Simulation summary

ScNi4Al8 (space group I4/mmm, #139)
functional: r2SCAN meta-GGA
Sc-site V_zz: 0.46 ×10²¹ V/m²
η_Q(Sc): 0.00
magnitude of e²qQ/h at the Sc site: 2.42 MHz
maximum scandium nuclear quadrupole resonance (NQR) frequency: 0.519 MHz
Ni-site V_zz: -3.34 ×10²¹ V/m²
η_Q(Ni): 0.25

CaCu2In3 (space group Cmcm)
functional: r2SCAN meta-GGA
Ca-site V_zz: 1.53 ×10²¹ V/m²
η_Q(Ca): 0.57
magnitude of e²qQ/h at the Ca site: 1.51 MHz
maximum calcium nuclear quadrupole resonance (NQR) frequency: 0.312 MHz
Cu-site V_zz: -1.54 ×10²¹ V/m²
η_Q(Cu): 0.44

CsGaZrBr6 (space group P-31c, #163)
functional: r2SCAN+rVV10
Br-site V_zz: 11.4 ×10²¹ V/m²
η_Q(Br): 0.86
magnitude of e²qQ/h at the Br site: 84.8 MHz
maximum bromine nuclear quadrupole resonance (NQR) frequency: 47.3 MHz

AgCl4F (space group C2/c)
functional: r2SCAN+rVV10
Ag-site V_zz: 7.22 ×10²¹ V/m²
η_Q(Ag): 0.96
F-site V_zz: -5.62 ×10²¹ V/m²
η_Q(F): 0.60

Nb2VMo8 (space group P1, #1)
functional: r2SCAN meta-GGA
V-site V_zz: 0.39 ×10²¹ V/m²
η_Q(V): 0.88
magnitude of e²qQ/h at the V site: 0.491 MHz
maximum vanadium nuclear quadrupole resonance (NQR) frequency: 0.096 MHz

Ca2Au15Sn2 (space group R-3m, #166)
functional: r2SCAN meta-GGA
Ca-site V_zz: 1.95 ×10²¹ V/m²
η_Q(Ca): 0.00
magnitude of e²qQ/h at the Ca site: 1.93 MHz
maximum calcium nuclear quadrupole resonance (NQR) frequency: 0.413 MHz
Sn-site V_zz: -16.3 ×10²¹ V/m²
η_Q(Sn): 0.00

Ti2MoRh (space group P4/mmm, #123)
functional: r2SCAN meta-GGA
Ti-site V_zz: 0.12 ×10²¹ V/m²
η_Q(Ti): 0.00
magnitude of e²qQ/h at the Ti site: 0.729 MHz
maximum titanium nuclear quadrupole resonance (NQR) frequency: 0.156 MHz
Mo-site V_zz: 8.51 ×10²¹ V/m²
η_Q(Mo): 0.00

Sr3Cu3Zn (space group Cmcm)
functional: r2SCAN meta-GGA
Zn-site V_zz: -3.84 ×10²¹ V/m²
η_Q(Zn): 0.31
magnitude of e²qQ/h at the Zn site: 11.3 MHz
maximum zinc nuclear quadrupole resonance (NQR) frequency: 3.34 MHz

LaZrGa (space group P4/nmm, #129)
functional: r2SCAN meta-GGA
La-site V_zz: 6.75 ×10²¹ V/m²
η_Q(La): 0.00
magnitude of e²qQ/h at the La site: 33.6 MHz
maximum lanthanum nuclear quadrupole resonance (NQR) frequency: 7.21 MHz
Zr-site V_zz: -0.76 ×10²¹ V/m²
η_Q(Zr): 0.00

Lu2Co(SO4)2(TeO3)2 (space group P-1, #2)
functional: r2SCAN+U
Lu-site V_zz: -12.7 ×10²¹ V/m²
η_Q(Lu): 0.50
magnitude of e²qQ/h at the Lu site: 1073 MHz
maximum lutetium nuclear quadrupole resonance (NQR) frequency: 224 MHz
Co-site V_zz: 10.5 ×10²¹ V/m²
η_Q(Co): 0.41

CaMn2O(PO4)2 (space group Pnma, #62)
functional: r2SCAN+U
Ca-site V_zz: 2.37 ×10²¹ V/m²
η_Q(Ca): 0.35
magnitude of e²qQ/h at the Ca site: 2.34 MHz
maximum calcium nuclear quadrupole resonance (NQR) frequency: 0.494 MHz

Fr4ZnBi2 (space group C2221, #20)
functional: r2SCAN+rVV10
Zn-site V_zz: -13.5 ×10²¹ V/m²
η_Q(Zn): 0.00
magnitude of e²qQ/h at the Zn site: 39.8 MHz
maximum zinc nuclear quadrupole resonance (NQR) frequency: 12.0 MHz
Bi-site V_zz: 26.5 ×10²¹ V/m²
η_Q(Bi): 0.45

anti-ThCr2Si2-type Ho2BiO2
functional: r2SCAN meta-GGA
Bi-site V_zz: -81.9 ×10²¹ V/m²
η_Q(Bi): 0.00
magnitude of e²qQ/h at the Bi site: 836 MHz
maximum bismuth nuclear quadrupole resonance (NQR) frequency: 139 MHz
O-site V_zz: 1.05 ×10²¹ V/m²
η_Q(O): 0.00

V5Si3B (space group P63/mcm)
functional: r2SCAN meta-GGA
Si-site V_zz: -3.56 ×10²¹ V/m²
η_Q(Si): 0.85
B-site V_zz: 0.67 ×10²¹ V/m²
η_Q(B): 0.00
magnitude of e²qQ/h at the B site: 0.655 MHz
maximum boron nuclear quadrupole resonance (NQR) frequency: 0.328 MHz

ScPtAlSi (space group C2/m, #12)
functional: r2SCAN meta-GGA
Sc-site V_zz: -2.56 ×10²¹ V/m²
η_Q(Sc): 0.96
magnitude of e²qQ/h at the Sc site: 13.6 MHz
maximum scandium nuclear quadrupole resonance (NQR) frequency: 2.63 MHz
Al-site V_zz: 0.87 ×10²¹ V/m²
η_Q(Al): 0.53

BaSc2Bi2O (space group P4/mmm, #123)
functional: r2SCAN+rVV10
Ba-site V_zz: -0.09 ×10²¹ V/m²
η_Q(Ba): 0.00
magnitude of e²qQ/h at the Ba site: 0.524 MHz
maximum barium nuclear quadrupole resonance (NQR) frequency: 0.262 MHz
Sc-site V_zz: -4.00 ×10²¹ V/m²
η_Q(Sc): 0.68